hexagonal NbCrBa<sub>2</sub>O<sub>6</sub> (P6<sub>3</sub>/mmc, no. 194) / r2SCAN+U shifted to the HSE06 gap / RI at 589 nm (polarization ⊥ c) 2.26 / refractive index for 589 nm light polarised parallel to the c-axis 2.30
monoclinic V<sub>2</sub>RhSe<sub>4</sub> (C2/m, no. 12) / r2SCAN meta-GGA / elastic constant C<sub>11</sub> 156 GPa / elastic constant C<sub>12</sub> 56.1 GPa / elastic constant C<sub>13</sub> 39.3 GPa / elastic constant C<sub>22</sub> 128 GPa / elastic constant C<sub>23</sub> 44.8 GPa / elastic constant C<sub>33</sub> 150 GPa
Ba2GaAl7 (P-4m2) / r2SCAN meta-GGA / magnitude of C<sub>Q</sub>(Ga) 27.1 MHz / Ga NQR frequency ν<sub>NQR</sub> (highest line) 13.5 MHz
tetragonal RhNiLaSbP (P4/nmm, no. 129) / r2SCAN meta-GGA / La 5d orbital occupancy per atom 2.3 / occupied La 5d band center relative to the Fermi level -3.35 eV / La 4f orbital occupancy per atom 0.2 / occupied La 4f band center relative to the Fermi level -2.29 eV / Ni 3d orbital occupancy per atom 8.8 / occupied Ni 3d band center relative to the Fermi level -2.56 eV
Na3Ce2MnS6 (C2/m) / r2SCAN meta-GGA / d<sub>NN</sub>(Mn–S) 2.68 Å / d<sub>NN</sub>(Ce–S) 2.77 Å / d<sub>NN</sub>(Na–S) 2.88 Å
trigonal UCs<sub>2</sub>AsSe<sub>6</sub> (P-3m1, no. 164) / r2SCAN+rVV10 / ΔE<sub>f</sub> -0.95 eV/atom
monoclinic C<sub>8</sub>H<sub>6</sub>N<sub>2</sub>O<sub>3</sub> (P2<sub>1</sub>/c, no. 14) / r2SCAN+rVV10 / N 2p orbital occupancy per atom 3.3 / DOS-weighted average of E − E<sub>VBM</sub> over occupied N 2p states -5.60 eV
YSc3 (Imm2) / r2SCAN meta-GGA / Bader volume averaged over Y sites 26.1 Å³ / Bader volume averaged over Sc sites 25.9 Å³